DFT results

Task: estimate the r²SCAN+rVV10 result for Ba₃Ag₃InTe₆ in #36.
Answer: electrons per atom (filled shells, Ag 4d) 9.9, band centre from the valence band top (filled shells, Ag 4d) -4.27 eV, electrons per atom (filled shells, Ba 5p) 6.0, band centre from the valence band top (filled shells, Ba 5p) -13.29 eV, electrons per atom (filled shells, In 5s) 1.1 and band centre from the valence band top (filled shells, In 5s) -6.05 eV